Crystal, Case, Functional, Remark, ε_vert(+1 → 0) − E_VBM(monolayer MoS2) [eV], Franck-Condon relaxation energy in charge state 0 after the vertical transition from +1 [eV], ε_vert(0 → +1) − E_VBM(monolayer MoS2) [eV], Franck-Condon relaxation energy in charge state +1 after the vertical transition from 0 [eV], Configuration coordinate displacement ΔQ for the +1/0 transition [amu^½ Å]
Mo_Si defect near the amorphous SiO2/1L MoS2 interface, "d = 4.2 Å from interface 2 into a-SiO2, local coordination 4 × O", HSE06+D3(BJ), one site in one model; this method missed its lab check, 1.64, 1.10, -0.03, 0.58, 3.8